Calculated properties

Calculations on a neutral Sr vacancy in SrPdSi3 (I4mm) (Sr-rich) with r²SCAN yield an E_f (unrelaxed) of 3.78 eV and a change in total magnetic moment of 0.0 μ_B.
Calculations on a neutral O vacancy in GdBi2O4Cl (P4/mmm) (O-rich) with r²SCAN yield an E_f (unrelaxed) of 4.43 eV and a change in total magnetic moment of 0.0 μ_B.